Calculated properties

crystal  symmetry  system  theory  remark  result
germanium  Fd-3m  under a constant hydrostatic tension of 2 GPa, in shear on (111) along [11-2], other stresses relaxed, stress and strain counted from the hydrostatic state  r2SCAN  -  stiffness of the softest long-wavelength acoustic wave (at 24.5% shear strain) 7.0 GPa
amorphous In-Ga-Zn-O (In:Ga:Zn = 2:1:2)  -  In atom (neighbours O at 2.07, 2.11, 2.21, 2.27, 2.35 and 2.58 Å; nearest metal Zn at 3.04 Å; 5.05 Å from the defect) at an O vacancy holding one H (charge 0; as H on metal; the missing O was bonded to 1 In, 1 Ga and 1 Zn; nearest metals Ga at 1.8 Å, Zn at 1.9 Å, In at 2.7 Å, Zn at 3.0 Å and Zn at 3.3 Å)  HSE06 on r2SCAN geometries  a learned potential made the glass; it may ionize in a larger cell; this form is never the stable one in HSE06  net s spin on the atom (in its PAW sphere) 0.003 electrons; net p spin on the atom (in its PAW sphere) 0.002 electrons; net d spin on the atom (in its PAW sphere) 0.001 electrons
amorphous indium-zinc oxide (5:1 In:Zn)  -  O atom (bonded to 4 In; 2.80 Å from the defect) at an O vacancy holding two H (charge +2; as one H on metal and a hydroxyl; the missing O was bonded to 3 In; nearest metals In at 2.1 Å, In at 2.1 Å, In at 2.3 Å, In at 3.4 Å and In at 3.6 Å)  r2SCAN  such values missed their lab check; a learned potential made the glass; includes a lasting rearrangement of the glass  quadrupole coupling C_Q of ¹⁷O 1.21 MHz; field-gradient asymmetry η 0.43
an adlayer of NH on Si-terminated Mo3Si(110)  -  1.35 nm² cell  RPBE//rev-vdW-DF2  not checked against measurements; the surface itself rearranges  mean formation energy per adsorbate (11.8 per nm², against NH3(g) and H2(g)) 0.22 eV; mean formation energy per adsorbate (13.3 per nm², against NH3(g) and H2(g)) 0.31 eV; mean formation energy per adsorbate (14.0 per nm², against NH3(g) and H2(g)) 0.36 eV; mean formation energy per adsorbate (14.8 per nm², against NH3(g) and H2(g)) 0.37 eV; mean formation energy per adsorbate (15.5 per nm², against NH3(g) and H2(g)) 0.42 eV; mean formation energy per adsorbate (16.3 per nm², against NH3(g) and H2(g)) 0.51 eV
Pca2_1 HfO2 (111) slab in vacuum (5 cation layers)  -  polar axis c, 1×2 cell, with 3 × (OH⁻ added on the positive face and H⁺ added on the negative face) per 90 Å² cell  r2SCAN+rVV10  not checked against measurements  energy of the crystal that it was cut from relative to the bulk monoclinic (P21/c) phase 44.8 meV per cation
diamond cubic Si  Fd-3m  vacancy of Si next to a vacancy of Si, net spin 1 μB at charge +1 and 0 μB at charge 0  HSE06  may be a broken-symmetry spin state  transition level above valence band (+1/0) 0.17 eV; transition level below conduction band (+1/0) 0.96 eV
[Ga(OH)4]⁻(aq)  -  tetrahedral, singlet  B3LYP-D4/C-PCM with no outer waters  -  O-H bond length of the most positive H 0.968 Å; zero-point energy 133.1 kJ/mol; harmonic wavenumber of the symmetric stretch of the bonds to Ga 567 cm-1; coordination number of Ga 4
amorphous SiO2 with 1.4 free OH per nm²  -  etch step (*O)3SiF + HF(g) + HF(g) → (*O)2SiF2 + *OH + HF(g) (HF breaking the Si-O back bond, with a second HF as the proton's relay), at the Si that starts bonded to F at 1.58, O at 1.63, O at 1.63 and O at 1.65 Å, whose 1.65 Å bond breaks, 1.45 nm² cell  r2SCAN+rVV10  this method missed its lab check on barriers; a lower adsorbed state, with the proton already passed, may exist; a lower path may exist; one patch of a glass that a learned potential made; one site of one small amorphous model; other bonds change too; the surface is metastable, as it has a lower form  activation barrier (from the adsorbed state) 1.13 eV; overall barrier (largest rise from any state to a later one, desorption included) 1.13 eV
model native oxide of Cu: Cu2O(100), bridging OH coverage 5.6 per nm²  -  reaction Mo(cht)(CO)3 → Mo(cht)(CO)2* + CO (Mo(cht)(CO)3 = tricarbonyl(cycloheptatriene)molybdenum), 1.43 nm² cell  HSE06-D3(BJ)//r2SCAN+rVV10  not checked against measurements  reaction energy (from the separated reactants to the adsorbed products) -0.08 eV; reaction energy (from the separated reactants to the separated products) 0.07 eV; desorption energy of the gaseous product 0.15 eV
O2_i molecule in a-In-Ga-Zn-O at an In:Ga:Zn atomic ratio of 1:1:2  -  at a site beside a void where it rests at charge 0 as a triplet O2 molecule, with O bonded to no metal, and O bonded to no metal  HSE06  a learned potential made the glass; not checked against measurements, and a related check on crystals missed; one site in one model  effective correlation energy U 0.02 eV
amorphous In-Ga-Zn-O (In:Ga:Zn = 1:3:2)  -  O atom (bonded to 2 Ga and 2 Zn at 1.91 to 2.01 Å), defect-free, quenched sample 3  LAK on r2SCAN geometries  such values missed their lab check; a learned potential made the glass  quadrupole coupling C_Q of ¹⁷O -2.35 MHz
HfZrO4  Pc  interstitial O next to interstitial O, polar orthorhombic phase, Hf and Zr in alternate (001) planes, charge +2, on the O site with 2 Hf at 2.04 to 2.13 Å and 1 Zr at 2.17 Å and the O site with 2 Zr at 2.04 to 2.16 Å and 1 Hf at 2.13 Å, atom: Zr with 8 O at 2.08 to 2.39 Å, 2.4 Å from the defect  HSE06 ΔSCF on r2SCAN geometries  such values missed their lab check, which had only other elements  core-level Zr 3d binding-energy shift (relative to the perfect crystal) 0.48 eV